First-principles data

## carbon monoxide (CO) [#62], at 0.5 GPa
r2SCAN+D3(BJ) results
theoretical direct gap Eg,dir: 5.805 eV

## Al5 As1 N3 P1 [#44], -1% biaxial strain in the (010) plane
r2SCAN results
remark: doubtful: the gap is so narrow that the bands may be crossed or inverted
theoretical direct gap Eg,dir: 0.529 eV

## C6H8Al2O4 [#2], +1% uniaxial strain along [001]
GW (G0W0@HSE06) results
theoretical direct gap Eg,dir: 5.928 eV

## magnesium orthosilicate (Mg2SiO4) [#164], -2.4% biaxial strain in the (0001) plane
r2SCANh results
theoretical direct gap Eg,dir: 6.734 eV
experiment: unstrained Mg2SiO4 (forsterite, Pnma): optical gap = 7.5 eV (single crystal, onset of absorption, possibly excitonic, band gap may be higher, optical transmission)

## Ca1 Ge1 O6 P2 [#148], on the lattice of CaB2GeO6
MN12-SX results
theoretical direct gap Eg,dir: 4.651 eV

## S5 Te1 Ti1 W2 [#8]
LDA results
theoretical direct gap Eg,dir: 0.335 eV

## Cs2 Se5 [#12], on the lattice of Cs2Te5
PBEsol results
theoretical direct gap Eg,dir: 0.553 eV

## Mg2 Pb1 Te4 Zn1 [#6]
LDA results
theoretical direct gap Eg,dir: 1.369 eV